* pyrite-type palladium diantimonide, r²SCAN geometry: r2SCAN + Boltzmann transport with a constant relaxation time (remark: this method missed its lab check on Hall coefficients for a constant mean free path) ordinary weak-field Hall coefficient at 295 K (negative if electron-like) 0.197 ×10⁻¹⁰ m³/C
* clean Ir(111), C atom (in CH3; bonded to 3 H, and to 2 Ir of the surface; one of 2 alike) of reacted SiMe3(NHSiMe3) (split into C4H13NSi2 (on Ir) and 2 × CH3 (on Ir)), at a coverage of 0.98/nm²: RPBE ΔSCF on r2SCAN+rVV10 geometries (remark: not checked against measurements; other products may be lower) core-level C 1s binding-energy shift (relative to C bonded to 3 H and Si in gaseous SiMe3(NHSiMe3), after adding the adsorbate-free surface's work function) 0.38 eV
* Pb₃CuHf₅ [P6₃/mcm], r²SCAN geometry: LAK mean Fermi velocity 3.42 ×10⁵ m/s
* defect complex of an oxygen vacancy and an added hydrogen atom near the a-HfO₂/a-InGaZn₄O₇ heterointerface, 0.9 Å from interface 2 on the amorphous InGaZn₄O₇ side: HISS (remark: one site in one model; the glass itself may hold the carrier; the passivant doesn't stay bonded at the defect; a nearby site is lower; a lower state of another sort isn't counted; includes a wider rearrangement of the stack; its depth differs with its charge; the same calculation in HSE06 missed its lab check) transition level above valence band of amorphous InGaZn4O7 (+3/+2) 0.76 eV
* φ-In₂Ag [I4/mcm]: LAK (remark: not checked against measurements) ballistic conductance per area (across the (001) plane) 0.827 ×10¹⁵ S/m², ballistic conductance per area (across the (100) plane) 0.798 ×10¹⁵ S/m², ballistic conductance per area (across the (110) plane) 0.732 ×10¹⁵ S/m², ballistic conductance per area (across the (101) plane) 0.780 ×10¹⁵ S/m², ballistic conductance per area (across the (111) plane) 0.794 ×10¹⁵ S/m², ballistic conductance per area (mean over all planes) 0.787 ×10¹⁵ S/m²
* monoclinic hafnium oxide, O-site S, most stable configuration of each charge state: HSE06 (remark: not checked against measurements) transition level above the valence band top at a hydrostatic volume change of -1.5% (+2/0) 2.015 eV, transition level above the valence band top at a hydrostatic volume change of +1.5% (+2/0) 2.069 eV, transition level above the valence band top at -2% biaxial strain in the (001) plane (+2/0) 2.176 eV, transition level above the valence band top at +2% biaxial strain in the (001) plane (+2/0) 1.974 eV, transition level above the valence band top at -1% strain under uniaxial stress along [100] (+2/0) 2.044 eV, transition level above the valence band top at +1% strain under uniaxial stress along [100] (+2/0) 2.037 eV
* a-InGaZnO (In:Ga:Zn = 2:1:2), O atom (bonded to 1 In and 2 Zn; 2.69 Å from the defect) at interstitial H (charge -1; as a hydroxyl; nearest metals Zn at 2.6 Å, In at 2.7 Å, In at 2.7 Å, Zn at 2.9 Å and In at 2.9 Å): LAK on r2SCAN geometries (remark: such values missed their lab check; a learned potential made the glass; it may ionize in a larger cell; metals trap two of the electrons, and in HSE06 such forms are almost never as stable as charge +1) quadrupole coupling C_Q of ¹⁷O 3.35 MHz
* gas-phase reaction WF6 + cyclo[OSiH2OSiH2] → W(OSiH2OSiH2F)F5, second reactant: a molecular model of a siloxane ring of two Si; surface modeled: silica: ωB97X-D3(BJ) W-F distance (broken bond, in the product) 5.88 Å, W-F Mayer bond order (broken bond, in the product) 0.00, W-O distance (new bond in the product) 1.83 Å, W-O Mayer bond order (new bond in the product) 1.25, Si-F distance (new bond in the product) 1.60 Å, Si-F Mayer bond order (new bond in the product) 1.11
* C₂H₄ adsorbed on the (101̄2) facet of TaSi₂ with Si as the terminating layer: detailed balance with unit sticking on r2SCAN+rVV10//rev-vdW-DF2 (remark: the same calculation in rev-vdW-DF2 missed its lab check on binding energies) log10 of the desorption rate constant in s⁻¹ (200 °C) 4.0, log10 of the desorption rate constant in s⁻¹ (300 °C) 6.3, log10 of the desorption rate constant in s⁻¹ (400 °C) 7.9
* rutile tin dioxide, interstitial F atom: r2SCAN (remark: the guest may have taken a host atom's site) distance from the F atom to its nearest neighbour, Sn (charge +1) 2.17 Å
* CN(ads) on NiAl(110), mixed Al–Ni termination, surface cell area 0.94 nm²: rev-vdW-DF2 (remark: not checked against measurements) mean formation energy per adsorbate (1.1 per nm², against CH4(g), NH3(g) and H2(g)) 2.27 eV, mean formation energy per adsorbate (3.2 per nm², against CH4(g), NH3(g) and H2(g)) 2.35 eV, mean formation energy per adsorbate (4.3 per nm², against CH4(g), NH3(g) and H2(g)) 2.34 eV, mean formation energy per adsorbate (6.4 per nm², against CH4(g), NH3(g) and H2(g)) 2.38 eV, mean formation energy per adsorbate (8.5 per nm², against CH4(g), NH3(g) and H2(g)) 2.56 eV, mean formation energy per adsorbate (9.6 per nm², against CH4(g), NH3(g) and H2(g)) 2.68 eV
* amorphous In-Ga oxide (In:Ga = 2:1), O atom (bonded to 2 In and 1 Ga; 2.24 Å from the defect) at interstitial H (charge +1; as a hydroxyl; nearest metals In at 2.6 Å, In at 2.6 Å, In at 2.9 Å, In at 3.2 Å and Ga at 3.4 Å): HSE06 on r2SCAN geometries (remark: such values missed their lab check; a learned potential made the glass) quadrupole coupling C_Q of ¹⁷O 4.54 MHz